Q: What does PBE give for a (11$\bar{2}$0)-oriented Al$_2$GaInP$_4$ surface (space group No. 156) (thickness t = 5.9 Å)?
A: The electron affinity is 4.38 eV.